crystal; case; method; theoretical initial thin-slab band gap including surface states [eV]; energy of the highest occupied state of the initial slab, referenced to vacuum [eV]; position of the slab's lowest empty level prior to reaction, with the vacuum level set to zero [eV]; theoretical thin-slab E_gap incl. surface states after reaction and desorption of any volatile product [eV]; highest occupied eigenvalue of the reacted slab, referenced to the vacuum level, with no gas-phase products present [eV]; lowest unoccupied energy level of the slab relative to vacuum after the reaction step and removal of any gaseous product [eV]
α-cristobalite SiO2(101) with 4.9 single silanols per nm²; "etch step (*CH2)(*O)2SiF + H(g) → (*CH2)(*O)SiF• + *OH (H• breaking the Si-O back bond, from the O side; CH2 in place of one of the site's O neighbours), 1.63 nm² cell"; HSE06-D3(BJ)//r2SCAN+rVV10; 7.74; -9.10; -1.35; 3.18; -5.71; -2.53